Simulation summary

Calculations on the step along [011] on the Al-ended (100) surface of NiAl [Pm-3m] (unreconstructed, one layer high, from the vicinal (5 -1 1) surface with terraces 10.1 Å wide, second lowest-energy edge termination in PBEsol at midway chemical potentials, whose least coordinated atom is Al with 6 neighbours, stoichiometric) with r2SCAN+rVV10 on rescaled PBEsol geometries (remark: this method missed its lab check) yield a step energy per repeat unit along the edge of 441 meV and an E<sub>step</sub> per unit length of 109.2 meV/Å. With r2SCAN+rVV10 on rescaled PBEsol geometries, we obtain for the [11-2]-oriented open step edge on the (111) face of NiSi<sub>2</sub> (fluorite structure, unreconstructed, terrace ending in a whole Si-Ni-Si layer, one layer high, from the vicinal (021) surface with terraces 3.8 Å wide, second lowest-energy edge termination in PBEsol at midway chemical potentials, whose least coordinated atom is Ni with 4 neighbours, with 1 fewer Si atom per period than the crystal and its terraces would have) (remark: this method missed its lab check) an E<sub>step</sub> per period (μ halfway between the pure-element limits) of 1228 meV, a step formation energy β per unit length (chemical potentials halfway between the elemental limits) of 186.5 meV/Å, a ledge energy per edge period in equilibrium with a pure nickel reservoir of 956 meV and a ledge energy per edge period in equilibrium with a pure silicon reservoir of 1499 meV. Calculations on the densely packed, square-faceted A step on the (111) facet of CoSi<sub>2</sub> (fluorite structure, unreconstructed, full Si-Co-Si trilayer termination, stoichiometric single-layer step on vicinal (335), terrace width 11.9 Å, second most stable edge in PBEsol at midpoint chemical potentials, lowest-coordinated edge atom 5-fold Si) with r2SCAN+rVV10 on rescaled PBEsol geometries (remark: this method missed its lab check) yield a step energy per repeat unit along the edge of 1201 meV and an E<sub>step</sub> per unit length of 320.1 meV/Å. Calculations on the step along [011] on the Al-terminated (100) surface of RuAl [Pm-3m, No. 221] (unreconstructed, one layer high, from the vicinal (5 -1 1) surface with terraces 10.5 Å wide, third lowest-energy edge termination in PBEsol at midway chemical potentials, whose least coordinated atom is Al with 7 neighbours, with 1 fewer Al atom per period than the crystal and its terraces would have) with LDA on rescaled PBEsol geometries (remark: the same calculation in r2SCAN+rVV10 missed its lab check) yield an E<sub>step</sub> per period (μ halfway between the pure-element limits) of 2417 meV, a step formation energy β per unit length (chemical potentials halfway between the elemental limits) of 577.1 meV/Å, a ledge energy per edge period in equilibrium with a pure ruthenium reservoir of 1789 meV and a ledge energy per edge period in equilibrium with a pure aluminum reservoir of 3045 meV. Calculations on the surface step with line direction [0001] on the (10-10) plane of Ru [P6<sub>3</sub>/mmc, No. 194] (monolayer-high step on the unreconstructed (3-1-20) vicinal surface, 6.7 Å wide terraces with closely spaced top two planes, edge termination second lowest in PBEsol energy, with 5-fold coordinated Ru as its least coordinated atom) with RPBE on rescaled PBEsol geometries (remark: the same calculation in r2SCAN+rVV10 missed its lab check) yield a step energy per repeat unit along the edge of 951 meV and an E<sub>step</sub> per unit length of 221.3 meV/Å.